{"formula": "Cu3PdO6", "sg": "P2/m", "case": "(001) surface, slab: large", "xc": "RPBE", "adsorption energy of OH calculated with the RPBE functional [eV]": 1.37, "adsorption energy of OOH calculated with the RPBE functional [eV]": 4.27, "difference in adsorption energies ΔΔE_ads(OH − OOH) at the RPBE level [eV]": -2.897}
{"formula": "cobalt nickel silicide (CoNi3Si8)", "sg": "Pm-3m, no. 221", "xc": "r2SCAN meta-GGA", "B_0 [GPa]": 177}
{"formula": "Ni5Ir4", "sg": "I4/mmm", "case": "(101) surface", "xc": "r2SCAN meta-GGA", "work function φ [eV]": 4.98}
{"formula": "AlAsO3", "sg": "R-3, no. 148", "xc": "r2SCAN meta-GGA", "r2SCAN electronic dielectric constant": 3.16}
{"formula": "Zr2TiN2", "sg": "C2/m", "case": "(20-1) surface", "xc": "r2SCAN meta-GGA", "surface formation energy [J m⁻²]": 1.70}
{"formula": "mercury indium sulfide (HgIn2S4)", "sg": "Fd-3m, no. 227", "xc": "the study of doping limits (r2SCAN+rVV10, against HSE06's band edges)", "n-type doping limit below the CBM [eV]": -0.599, "p-type doping limit above the VBM [eV]": 1.11}
{"formula": "Pd8Ga2Te", "sg": "P4/mmm", "xc": "r2SCAN meta-GGA", "shear modulus G [GPa]": 55, "Young's modulus [GPa]": 149}
{"formula": "Te2SeO7", "sg": "Pmn2_1, no. 31", "xc": "r2SCAN+rVV10", "B_0 [GPa]": 35}
{"formula": "Ga4SnSb2Te", "sg": "I-4, no. 82", "case": "(132) surface plane", "xc": "r2SCAN+rVV10", "surface formation energy [J m⁻²]": 0.71}
{"formula": "lanthanum scandium antimonide (LaScSb)", "sg": "I4/mmm, no. 139", "xc": "r2SCAN+rVV10", "V/N [Å3/atom]": 28.6}
{"formula": "strontium hafnium oxide (SrHf7O15)", "sg": "P-1, no. 2", "xc": "DD-r2SCANH with spin-orbit coupling", "DD-r2SCANH minimum direct gap minus fundamental gap [eV]": 0.00}
{"formula": "platinum chromium nitride (PtCr7N16)", "sg": "Amm2, no. 38", "xc": "r2SCAN meta-GGA", "ΔE_f [eV per atom]": -0.09}
{"formula": "Cs2Ag2ZrTe4", "sg": "C222", "xc": "HSE06 hybrid DFT", "calculated minimum direct band gap [eV]": 2.41, "calculated E_g (with SOC) [eV]": 2.09, "D_calc [g/cm3]": 5.25, "E_hull (compound itself excluded from the hull) [meV/atom]": -53}
{"formula": "Cu2ZnSiSeS3", "sg": "P1, no. 1", "xc": "r2SCAN+rVV10", "V/N [Å3/atom]": 18.4}
{"formula": "MgSb2Se4", "sg": "C2/m, no. 12", "xc": "the study of doping limits (r2SCAN+rVV10, against HSE06's band edges)", "p-type doping limit above the VBM [eV]": 0.25, "n-type doping limit below the CBM [eV]": 0.59, "doping limit (lesser of n-type and p-type) [eV]": 0.25}
{"formula": "holmium manganese germanide (HoMn2Ge2)", "sg": "I4/mmm, no. 139", "case": "(001) surface plane", "xc": "RPBE", "RPBE-calculated hydrogen adsorption energy ΔE_H* [eV]": -0.27, "RPBE-calculated chlorine adsorption energy ΔE_Cl* [eV]": -2.30, "difference in energy of adsorption (H minus Cl) at the GGA-RPBE level [eV]": 2.03}
{"formula": "Y-Ru-Sn compound YRu4Sn6", "sg": "I-42m, no. 121", "case": "V_Sn⁰ defect, Sn-rich conditions", "xc": "r2SCAN meta-GGA", "defect formation energy [eV]": 2.99}
{"formula": "lanthanum copper antimonide (LaCu2Sb2)", "sg": "P4/nmm, no. 129", "case": "slab: large", "xc": "r2SCAN meta-GGA", "r²SCAN adsorption energy of O [eV]": -1.847, "adsorption energy of OOH calculated with the r²SCAN functional [eV]": 1.96, "difference in adsorption energy (O minus OOH) at the r2SCAN level [eV]": -3.81}
{"formula": "Zn2TeS", "sg": "I-42d", "xc": "derived from HSE06, and from the study of doping limits (r2SCAN, against HSE06's band edges)", "energy difference between the n-type and p-type doping limits [eV]": 2.67}
{"formula": "Cs-Sn-Bi compound Cs2SnBi2", "sg": "Ibam, no. 72", "xc": "r2SCAN+rVV10", "ΔE_f [eV per atom]": -0.44}
{"formula": "Tb-Ni-Sn compound Tb2Ni2Sn", "sg": "Immm, no. 71", "xc": "r2SCAN meta-GGA", "ΔE_f [eV per atom]": -0.60}
{"formula": "Ti-Al compound Ti3Al7", "sg": "C2/m, no. 12", "case": "(510) surface plane", "xc": "r2SCAN meta-GGA", "work function φ [eV]": 4.41}
{"formula": "Rb24Pb7AsF48", "sg": "P1, no. 1", "xc": "r2SCAN meta-GGA", "shear modulus G [GPa]": 11, "Young's modulus [GPa]": 28}
{"formula": "Sr-Pd-Zn compound SrPd2Zn3", "sg": "P6/mmm, no. 191", "case": "(21-31) surface plane", "xc": "r2SCAN meta-GGA", "work function φ [eV]": 3.52}
{"formula": "Rb16PbHg7F32", "sg": "P4/mmm", "case": "(100) surface", "xc": "r2SCAN meta-GGA", "remark": "perhaps lowered by a distortion", "surface formation energy [J m⁻²]": 0.25}
{"formula": "yttrium aluminum tungsten oxide (Y24Al7WO48)", "sg": "P1, no. 1", "case": "(11-1) surface plane", "xc": "r2SCAN meta-GGA", "surface formation energy [J m⁻²]": 1.10}
{"formula": "terbium tin germanide (TbSnGe)", "sg": "Cmcm, no. 63", "xc": "r2SCAN+rVV10", "ΔE_f [eV per atom]": -0.74}
{"formula": "potassium sodium gadolinium bromide (KNa2GdBr6)", "sg": "R3, no. 146", "xc": "r2SCAN+rVV10", "ΔE_f [eV per atom]": -1.95}
{"formula": "Cs2Ba2(CO3)3", "sg": "I2_13, no. 199", "xc": "r2SCAN meta-GGA", "ΔE_f [eV per atom]": -2.24}
{"formula": "silver selenide (Ag2Se)", "sg": "Pnma, no. 62", "xc": "r2SCAN+rVV10", "D_calc [g/cm3]": 8.16, "E_hull (compound itself excluded from the hull) [meV/atom]": 12, "cohesion energy [eV per atom]": 3.11, "expt.": "Ag2Se (P212121): density = 8 g/cm³, cohesive energy = 2.91 eV per atom (heats of formation)"}
{"formula": "Sm-Rh-Zn compound Sm2Rh3Zn", "sg": "R-3m, no. 166", "case": "(02-21) surface plane", "xc": "r2SCAN meta-GGA", "surface formation energy [J m⁻²]": 1.63}
{"formula": "titanium sulfide (TiS2)", "sg": "R-3m, no. 166", "case": "N_i defect", "xc": "the study of a defect (r2SCAN+rVV10, against HSE06's band edges)", "defect formation energy at mid-gap under the most favorable growth conditions [eV]": 2.10, "interstitial formation energy at mid-gap (elemental reference) [eV]": 1.07}